With HSE06 hybrid DFT, we obtain for a neutral missing aluminum atom (v_Al) (site 2 of 3) in InAl3AsSb3 [P1, no. 1] (cell size N_atoms = 32) a theoretical largest energy gap near the Fermi level of 1.202 eV and a theoretical E_gap (HOMO-LUMO) of 0.000 eV.
With GGA-PBEsol, we obtain for lithium on the nickel site (Li_Ni) in CdNiC2O6 [R-3, no. 148] (1 in every 7 substituted) a theoretical largest energy gap near the Fermi level of 1.449 eV and a theoretical E_gap (HOMO-LUMO) of 0.000 eV.